{"formula": "beta-Si₃N₄", "sg": "#176", "case": "oxygen interstitial paired with an oxygen interstitial, μ_tot(q = 0) = 0 μB, μ_tot(q = -1) = 1 μB, q = 0 in a metastable atomic configuration", "xc": "DD-r2SCAN", "remark": "such values missed their lab check", "Franck–Condon relaxation energy in charge state 0 after a vertical transition from charge state -1 [eV]": 1.29, "S (q = 0, from the q = -1 geometry)": 24, "effective vibrational quantum ħΩ at charge 0 along the generalized coordinate Q between charge states 0 and -1 [meV]": 49, "Franck–Condon relaxation energy in charge state -1 after a vertical transition from charge state 0 [eV]": 1.22, "S (q = -1, from the q = 0 geometry)": 23, "effective vibrational quantum ħΩ at charge -1 along the generalized coordinate Q between charge states 0 and -1 [meV]": 48}